Simulation summary

compound & space group & system & method & remark & result \\
\hline
hexagonal ScZr$_{7}$Al$_{6}$ & P-6m2 & - & r2SCAN meta-GGA & - & formation enthalpy -0.5 eV atom⁻¹ \\
tetragonal Ag$_{2}$CdGeTe$_{4}$ & I-4 & - & HSE06 hybrid DFT & - & calculated energy gap 0.8 eV \\
orthorhombic Y$_{2}$Mn$_{3}$Al$_{9}$ & Cmcm & - & r2SCAN meta-GGA & - & net magnetic moment μ 0.6 Bohr magnetons per atom \\
rhombohedral Sr$_{2}$Ag$_{2}$SeSF$_{2}$ & R3m & - & r2SCAN+rVV10 & - & net magnetic moment μ 0.0 Bohr magnetons per atom \\
AgPH2S & P-4 & - & r2SCANh & - & calculated energy gap 2.5 eV \\
orthorhombic Pt$_{3}$Cu$_{2}$Ga$_{2}$ & Ibam & - & r2SCAN meta-GGA & - & modulus of rigidity (G) 49 GPa; modulus of elasticity 134 GPa \\
Pr2MgPdO6 & P21/c & neutral O vacancy & r2SCAN meta-GGA & 4f moments left out & M$_{tot}$(with vacancy) − M$_{tot}$(pristine) 0.00 Bohr magnetons \\
Zr2VW2ReO16 & P-1 & - & r2SCAN+rVV10 & - & mass per unit volume 6.30 g cm⁻³; formation energy ΔE$_{cp}$ relative to the most competing phases 84 meV/atom; cohesive energy per atom 6.50 eV atom⁻¹ \\
Li3Ga3As4O12 & I-43d & - & G0W0@r2SCAN (with r2SCAN's spin-orbit coupling added) & - & calculated E$_{g}$^dir (G0W0+SOC) 6.89 eV; calculated E$_{g}$,dir − E$_{g}$ (G0W0+SOC) 0.03 eV \\
orthorhombic MgGaI$_{3}$ & Pnma & - & HSE06 hybrid DFT & - & calculated minimum direct energy gap 3.49 eV \\
triclinic KMg$_{2}$RhSb$_{3}$O$_{11}$(OH) & P-1 & - & r2SCAN meta-GGA & - & average volume per atom 12 A^3/atom \\
Ba6Mg19In4 & F-43m & - & BEEF-vdW & - & average volume per atom 30 A^3/atom \\